We ran r2SCAN on Y2Zr5N8 in C2/m and found that its density is 6.18 g/cm³, its energy above competing phases is 86 meV/atom, its cohesive energy is 6.84 eV/atom and its states at Fermi level is 0.15 per eV per atom.

When Li4Sr4Sb3As in Pm is calculated with r²SCAN+rVV10, the calculated band gap is 1.12 eV.